First-principles data

## CuHfSe<sub>3</sub>Tl (No. 63), electrons as charge carriers
r2SCAN+SOC results
remark: The undoped crystal's own electrons and holes change the coefficient by 10 μV/K or more up to 10¹⁸ per cm³ at 600 K and up to 10¹⁹ at 900 K, and the second set's often at heavier doping and lower temperature too. Those values hang on the gap, and on giving electrons and holes the same relaxation time. r2SCAN usually makes a gap too narrow. HSE06 gives these bands a gap of 1.19 eV
Seebeck coefficient (1e+18 cm⁻³ doping, 600 K): -642 μV/K
Seebeck coefficient (1e+19 cm⁻³ doping, 600 K): -491 μV/K
Seebeck coefficient (1e+20 cm⁻³ doping, 600 K): -297 μV/K
Seebeck coefficient (1e+21 cm⁻³ doping, 600 K): -110 μV/K

## CsLaNb<sub>2</sub>O<sub>7</sub> (No. 123), p-type transport
HSE06+SOC results
Seebeck coefficient (1e+18 cm⁻³ doping, 600 K): 764 μV/K
Seebeck coefficient (1e+19 cm⁻³ doping, 600 K): 566 μV/K
Seebeck coefficient (1e+20 cm⁻³ doping, 600 K): 368 μV/K
Seebeck coefficient (1e+21 cm⁻³ doping, 600 K): 179 μV/K

## sylvanite AgAuTe<sub>4</sub>, electrons as charge carriers
HSE06+SOC results
Seebeck coefficient (1e+18 cm⁻³ doping, 600 K): -28 μV/K
Seebeck coefficient (1e+19 cm⁻³ doping, 600 K): -111 μV/K
Seebeck coefficient (1e+20 cm⁻³ doping, 600 K): -143 μV/K
Seebeck coefficient (1e+21 cm⁻³ doping, 600 K): -68 μV/K

## AgF<sub>4</sub>K (No. 140), p-type transport
r2SCAN+SOC results
remark: The holes are so heavy that they may hop rather than move in bands, which the calculation assumes
Seebeck coefficient (1e+18 cm⁻³ doping, 600 K): 835 μV/K
Seebeck coefficient (1e+19 cm⁻³ doping, 600 K): 637 μV/K
Seebeck coefficient (1e+20 cm⁻³ doping, 600 K): 439 μV/K
Seebeck coefficient (1e+21 cm⁻³ doping, 600 K): 243 μV/K

## GeLi<sub>2</sub>O<sub>3</sub> (No. 36), p-type transport
r2SCAN+SOC results
Seebeck coefficient (1e+18 cm⁻³ doping, 600 K): 851 μV/K
Seebeck coefficient (1e+19 cm⁻³ doping, 600 K): 653 μV/K
Seebeck coefficient (1e+20 cm⁻³ doping, 600 K): 455 μV/K
Seebeck coefficient (1e+21 cm⁻³ doping, 600 K): 259 μV/K

## La<sub>2</sub>O<sub>8</sub>Ti<sub>2</sub>Zn (No. 115), p-type transport
r2SCAN+SOC results
Seebeck coefficient (1e+18 cm⁻³ doping, 600 K): 761 μV/K
Seebeck coefficient (1e+19 cm⁻³ doping, 600 K): 563 μV/K
Seebeck coefficient (1e+20 cm⁻³ doping, 600 K): 366 μV/K
Seebeck coefficient (1e+21 cm⁻³ doping, 600 K): 185 μV/K

## BaAgInF6 (P312), holes
r2SCAN+SOC results
remark: The holes are so heavy that they may hop rather than move in bands, which the calculation assumes
Seebeck coefficient (1e+18 cm⁻³ doping, 600 K): 865 μV/K
Seebeck coefficient (1e+19 cm⁻³ doping, 600 K): 667 μV/K
Seebeck coefficient (1e+20 cm⁻³ doping, 600 K): 468 μV/K
Seebeck coefficient (1e+21 cm⁻³ doping, 600 K): 268 μV/K

## β-Mg<sub>2</sub>O<sub>4</sub>Si, electrons as charge carriers
HSE06+SOC results
Seebeck coefficient (1e+18 cm⁻³ doping, 600 K): -465 μV/K
Seebeck coefficient (1e+19 cm⁻³ doping, 600 K): -271 μV/K
Seebeck coefficient (1e+20 cm⁻³ doping, 600 K): -104 μV/K

## YTeO3(NO3) (Cmce), electrons
r2SCAN+SOC results
remark: The electrons are so heavy that they may hop rather than move in bands, which the calculation assumes
Seebeck coefficient (1e+18 cm⁻³ doping, 600 K): -792 μV/K
Seebeck coefficient (1e+19 cm⁻³ doping, 600 K): -594 μV/K
Seebeck coefficient (1e+20 cm⁻³ doping, 600 K): -396 μV/K
Seebeck coefficient (1e+21 cm⁻³ doping, 600 K): -196 μV/K

## As<sub>2</sub>BaO<sub>11</sub>Ta<sub>2</sub> (No. 166), electrons as charge carriers
HSE06+SOC results
Seebeck coefficient (1e+18 cm⁻³ doping, 600 K): -575 μV/K
Seebeck coefficient (1e+19 cm⁻³ doping, 600 K): -377 μV/K
Seebeck coefficient (1e+20 cm⁻³ doping, 600 K): -183 μV/K
Seebeck coefficient (1e+21 cm⁻³ doping, 600 K): -94 μV/K

## O<sub>2</sub>Pr<sub>2</sub>Se (No. 164), p-type transport
HSE06 results
Seebeck coefficient (1e+18 cm⁻³ doping, 600 K): 661 μV/K
Seebeck coefficient (1e+19 cm⁻³ doping, 600 K): 463 μV/K
Seebeck coefficient (1e+20 cm⁻³ doping, 600 K): 268 μV/K
Seebeck coefficient (1e+21 cm⁻³ doping, 600 K): 92 μV/K

## BaZrTeO6 (P-31c), holes
HSE06+SOC results
Seebeck coefficient (1e+18 cm⁻³ doping, 600 K): 766 μV/K
Seebeck coefficient (1e+19 cm⁻³ doping, 600 K): 567 μV/K
Seebeck coefficient (1e+20 cm⁻³ doping, 600 K): 370 μV/K
Seebeck coefficient (1e+21 cm⁻³ doping, 600 K): 176 μV/K

## Sb4O5Br2 (P21/c), electrons
HSE06+SOC results
Seebeck coefficient (1e+18 cm⁻³ doping, 600 K): -586 μV/K
Seebeck coefficient (1e+19 cm⁻³ doping, 600 K): -390 μV/K
Seebeck coefficient (1e+20 cm⁻³ doping, 600 K): -211 μV/K
Seebeck coefficient (1e+21 cm⁻³ doping, 600 K): -91 μV/K

## MgCd2O3 (P-3m1), holes
HSE06+SOC results
Seebeck coefficient (1e+18 cm⁻³ doping, 600 K): 845 μV/K
Seebeck coefficient (1e+19 cm⁻³ doping, 600 K): 646 μV/K
Seebeck coefficient (1e+20 cm⁻³ doping, 600 K): 448 μV/K
Seebeck coefficient (1e+21 cm⁻³ doping, 600 K): 251 μV/K

## Cr<sub>2</sub>H<sub>6</sub>In<sub>3</sub>KO<sub>14</sub> (No. 166), p-type transport
r2SCAN+SOC results
Seebeck coefficient (1e+18 cm⁻³ doping, 600 K): 652 μV/K
Seebeck coefficient (1e+19 cm⁻³ doping, 600 K): 454 μV/K
Seebeck coefficient (1e+20 cm⁻³ doping, 600 K): 257 μV/K
Seebeck coefficient (1e+21 cm⁻³ doping, 600 K): 84 μV/K

## CuInMo2O8 (C2/c), electrons
HSE06+SOC results
Seebeck coefficient (1e+18 cm⁻³ doping, 600 K): -704 μV/K
Seebeck coefficient (1e+19 cm⁻³ doping, 600 K): -506 μV/K
Seebeck coefficient (1e+20 cm⁻³ doping, 600 K): -308 μV/K
Seebeck coefficient (1e+21 cm⁻³ doping, 600 K): -122 μV/K